First-principles data

We ran r2SCAN+rVV10 on a Ti atom (in C6H18N3Ti; bonded to 3 N, and to O of the surface) of the adsorbed product of the step O-H* + Ti(NMe2)4 → O-Ti(NMe2)3* + HNMe2 on hydroxyl-terminated bixbyite In₂O₃(111) with 3.4 bridging OH groups per square nanometer (adsorbate coverage of 0.56 per nm²) (remark: the product may have lower forms) and found that its distance from Ti to its nearest bonded N neighbour is 1.90 angstrom, its longest Ti-N bond distance is 2.02 angstrom, its Ti–O bond length to the surface is 1.71 angstrom and its height z (z = 0 at the top heavy atom of the adsorbate-free surface) is 1.6 angstrom.
When a surface Ti atom (bonded to 5 N, and to F and W of the adsorbate; 0.1 Å above the adsorbate-free surface's top heavy atom; one of 2 alike) beside the adsorbed product of the step WF5* → WF4* + F* (earlier: WF6 dissociates at its bond to F) on clean TiN(100) surface (adsorbate coverage of 0.86 per nm²) is calculated with r2SCAN+rVV10 (remark: the product may have lower forms), the distance from Ti to its nearest bonded N neighbour is 2.12 angstrom, the longest Ti-N bond distance is 2.18 angstrom, the substrate–adsorbate bond distance d(Ti–F) is 2.12 angstrom and the substrate–adsorbate bond distance d(Ti–W) is 2.58 angstrom.